Simulation summary

La3Ir3Si7 (Amm2), 193Ir Mössbauer spectrum by r²SCAN => mean isomer shift δ with respect to metallic iridium 0.87 mm/s
Hf6CoIr5 (P2/m), Ir-193 Mossbauer data by r²SCAN => mean isomer shift δ with respect to metallic iridium 1.36 mm/s
Hf5Ir6Zn (Immm), 193Ir Mössbauer spectrum by r²SCAN => mean isomer shift δ with respect to metallic iridium 0.89 mm/s
Y2NbIr4Ga3 (P-4m2), Ir-193 Mossbauer data by r²SCAN => mean isomer shift δ with respect to metallic iridium 0.82 mm/s
ThIrGa (P-62m), Ir-193 Mossbauer data by r²SCAN => mean isomer shift δ with respect to metallic iridium 1.56 mm/s
Ba2Rh2Ir3B4 (Fmmm), Ir-193 Mossbauer data by r²SCAN => mean isomer shift δ with respect to metallic iridium 0.67 mm/s
Y5Ir4Zn (P4/mmm), Ir-193 Mossbauer data by r²SCAN => mean isomer shift δ with respect to metallic iridium 1.46 mm/s
Ca2Ir2InAl3 (Cm), Ir-193 Mossbauer data by r²SCAN => mean isomer shift δ with respect to metallic iridium 1.08 mm/s
La2Ir4CuAs3 (P-4m2), Ir-193 Mossbauer data by r²SCAN => mean isomer shift δ with respect to metallic iridium -0.41 mm/s
La2Ir3AlSi4 (P-4m2), 193Ir Mössbauer spectrum by r²SCAN => mean isomer shift δ with respect to metallic iridium 0.70 mm/s
Zr2Ir3Pt3 (Pmmm), 193Ir Mössbauer spectrum by r²SCAN => mean isomer shift δ with respect to metallic iridium 0.20 mm/s
La2Ir9Al16 (Immm), Ir-193 Mossbauer data by r²SCAN => mean isomer shift δ with respect to metallic iridium 0.77 mm/s